HSEsol predicts that Li_Zn in indium gallium zinc oxide (InGaZnO4) [P2/m] (cation-ordered phase, lowest-total-energy configuration at each defect charge) (remark: not checked against measurements) has a relaxation volume (charge 0) of -0.6 Å³.
r2SCAN gives a Ga atom (bonded to 4 O; 3.87 Å from the defect) at interstitial H (charge -1; as H on metal; nearest metals Zn at 1.6 Å, Ga at 2.2 Å, Ga at 2.4 Å, Ga at 2.9 Å and Ga at 3.0 Å) in amorphous gallium zinc oxide with an atomic Ga:Zn ratio of 1:1 (remark: not checked against measurements; a learned potential made the glass; usually not the lowest form at this charge; without the cell's charged background, about 0.2 eV higher per unit of positive charge; with the core hole its sign may differ) an initial-state Ga 1s binding-energy shift (relative to its element's mean in the defect-free film) of 0.04 eV and an initial-state Ga 1s binding-energy shift (relative to the same atom without the defect) of 0.00 eV.
r2SCAN with HSE06 band edges gives Zr_Sn in tetragonal rutile SnO2 (Δμi = 0 for all elements, relative to the elemental phases) (remark: not checked against measurements) a formation energy with Fermi level in mid gap of -5.20 eV and a most stable charge with Fermi level in mid gap of 0.00 e.
ωB97M-V//ωB97X-D3(BJ) predicts that the gas-phase dissociative electron attachment e⁻ + NMe2Pr → CH3NCH2CH2CH3 + CH3⁻ (parent molecule: N,N-dimethylpropylamine) (remark: not checked against measurements) has a thermochemical threshold energy at 0 K of 3.20 eV.
HSE06-D3//r2SCAN+rVV10 predicts that benzaldehyde adsorbed on amorphous SiO2 with 4.1 Si-CH3 per nm² (coverage 0.69 per nm², reacted: C8H9O (with CH3 from the surface, on Si)) (remark: not checked against measurements; one small patch, and a learned potential made the glass; other products may be lower) has a reactive adsorption energy from the gas (negative if exothermic) of -1.97 eV.
HSE06 gives interstitial H next to interstitial O in monoclinic ZrO2 [P21/c] (in its lowest form at each charge) (remark: not checked against measurements) a lowest principal value of the elastic dipole (positive if it expands the crystal) (charge +1, Fermi level at the valence band top) of 1.5 eV, a middle principal value of the elastic dipole (positive if it expands the crystal) (charge +1, Fermi level at the valence band top) of 5.5 eV and a highest principal value of the elastic dipole (positive if it expands the crystal) (charge +1, Fermi level at the valence band top) of 8.9 eV.
r2SCAN+rVV10 gives a substrate-free Hf0.5Zr0.5O2 film with a thickness of 6 cation layers, cut parallel to the (001) plane of the polar Pca21 crystal (polar axis c, Hf and Zr in alternate planes, at +3% biaxial strain, with 1 × (OH⁻ added on the positive face and H⁺ added on the negative face) per 28 Å² cell) (remark: not checked against measurements) a mean bond length of O bound to 2 cations (at the polarization's positive face) of 2.06 Å, a mean Bader charge of O bound to 2 cations (at the polarization's positive face) of -1.31 e, a mean bond length of O bound to 3 cations (at the polarization's positive face) of 2.17 Å, a mean Bader charge of O bound to 3 cations (at the polarization's positive face) of -1.27 e, a mean bond length of O bound to 4 cations (at the polarization's positive face) of 2.25 Å and a mean Bader charge of O bound to 4 cations (at the polarization's positive face) of -1.36 e.
PBEsol ΔSCF on r2SCAN+rVV10 geometries gives a C atom (in C2H4O; bonded to H, O and C, and to O of the surface) of reacted MeCHO (bonded to the surface, from which H2O came loose) on amorphous Al2O3 with 7.2 OH per nm² (coverage 0.90 per nm²) (remark: one small patch, and a learned potential made the glass; the surface is metastable, as it has a lower form; other products may be lower) a core-level C 1s binding energy (from the vacuum level of the adsorbate-free surface, calibrated to one measured line) of 292.66 eV.